Simulation summary

According to transition-state theory on ωB97M(2)//PBE0-D3(BJ), the gas-phase reaction SiH3(hmds) → SiH2 + SiMe3(NHSiMe3) (hmds: bis(trimethylsilyl)amido) (remark: not checked against measurements) has a log10 of the high-pressure rate constant in s⁻¹ (200 °C) of -19.7, a log10 of the high-pressure rate constant in s⁻¹ (300 °C) of -13.9 and a log10 of the high-pressure rate constant in s⁻¹ (400 °C) of -9.8.
According to ωB97M-V//ωB97X-D3(BJ), the gas-phase dissociative electron attachment e⁻ + tBuNHNH2 → (CH3)2CNHNH2⁻ (as loosely held pieces) + CH3 (parent molecule: tert-butylhydrazine) (remark: not checked against measurements) has a thermochemical threshold energy at 0 K of 1.96 eV.
At the DD-PBE0 level, nitrogen substituting for oxygen in amorphous indium gallium zinc oxide (In:Ga:Zn = 3:1:2) (on the oxygen site formerly bound to zinc at 1.93 and 2.22 Å and to indium at 2.17 and 2.26 Å) (remark: a learned potential made the glass; not checked against measurements, and a related check on crystals missed; one site in one model) shows a transition level below conduction band (+1/-1) of 0.78 eV and a transition level above valence band (+1/-1) of 2.02 eV.
According to HSE, N replacing O (N_O) in theta-Al2O3 (charge 0, spin 1/2, on the O site with 3 Al at a mean 1.79 Å, about Cs symmetry, nucleus: N with 3 Al at 1.82 to 1.91 Å, part of the defect and with the most spin) has a net p spin on the atom (in its PAW sphere) of 0.545 electrons.
At the r²SCAN ΔSCF on r²SCAN+rVV10 geometries level, a C atom (bonded to 3 H and Al, and to Ru of the surface; one of 2 alike) of intact adsorbed AlHMe2 on bare Ru(0001) (coverage 0.99 per nm²) (remark: its lab check passed, but had no case like this; at best metastable, as a reacted form is lower) shows a core-level C 1s binding energy (from the Fermi level, calibrated to one measured line) of 283.35 eV.
At the r²SCAN level, an O atom (bonded to 2 Ga and 2 Zn; 3.78 Å from the defect) at interstitial H (charge +1; as a hydroxyl; nearest metals Ga at 2.4 Å, Ga at 2.6 Å, Zn at 2.7 Å, Zn at 2.9 Å and In at 3.2 Å) in amorphous InGaZnO4 of low density (4.75 g/cm³) (remark: not checked against measurements; a learned potential made the glass; without the cell's charged background, about 0.2 eV higher per unit of positive charge; with the core hole its sign may differ) shows an initial-state O 1s binding-energy shift (relative to its element's mean in the defect-free film) of 0.69 eV and an initial-state O 1s binding-energy shift (relative to the same atom without the defect) of 0.04 eV.
According to r²SCAN+rVV10, polar orthorhombic (Pca21) ZrO2 ((111) film at +2% biaxial strain, uniform polarization reversal with the polar and spacer layers swapping roles) (remark: not checked against measurements) has a spontaneous polarization (half the charge switched along c) of 47.6 μC/cm² and a spontaneous polarization (normal to the film) of 27.2 μC/cm².
At the rev-vdW-DF2 on r²SCAN+rVV10 geometries level, single Ta atom on freestanding monolayer h-BN with a divacancy (remark: the same calculation in r2SCAN+rVV10 missed its lab check) shows a binding energy (at its deepest site, against the free atom, positive if bound) of 10.13 eV, an energy relative to the free atom (at the transition state for passing through) of -9.16 eV, an energy relative to an adatom on the pristine sheet (at its deepest site) of -9.47 eV and an energy relative to an adatom on the pristine sheet (at the transition state for passing through) of -8.49 eV.
According to PBEsol on rescaled r²SCAN geometries, a free-standing (112) nanofilm (thickness 1.13 nm) of NbAs (space group I4_1md) (10-atomic-layer slab, asymmetrically terminated, topmost layer Nb) (remark: this method missed its lab check on elements' work functions) has a work function (mean of the top and bottom faces) of 4.18 eV.
According to r²SCAN+rVV10, the band of the Si-H stretch of SiH bonded to two Cl and Si (one mode per cell) at the reacting site after the step SiH2Cl2(g) → SiHCl2* + H* (at two neighbouring top atoms (bare Si and bare Si)) on (111)-oriented silicon with hydrogen surface termination outside the reaction site (lateral cell size 1.2 nm²) (remark: not checked against measurements; this method's intensities are noisy on Si and Ge, and weak ones by twofold or more; the product may have lower forms) has an infrared intensity (per cell, field normal to the surface) of 3.2 km/mol.
At the r²SCAN-D4/SMD//B3LYP-D4 level, the aqueous cleavage of the Si-Ge bond of SiH2(GeH3)-GeH3 (a cluster model of SiGe) by water (helped by HF) (3 further explicit waters, etchant at 1 mol/L, direct path with no adduct) (remark: this method missed its lab check; ωB97M-V's barriers for Ge and SiGe are far above those from measured etch rates) shows a Gibbs energy barrier at 25 °C (largest rise from the reactants or any minimum reached first) of 117.5 kJ/mol and a log10 of the Eyring rate per bond in s⁻¹ (25 °C, 1 mol/L of etchant) of -7.8.
At the RPBE on rescaled r²SCAN geometries level, a free-standing (110) nanofilm (thickness 1.05 nm) of RuAl (space group Pm-3m) (thickness of 5 atomic planes) (remark: not checked against measurements) shows an excess energy over the bulk crystal (0 K) of 0.334 eV/atom and an excess energy per nominal surface area (0 K) of 2.08 J/m².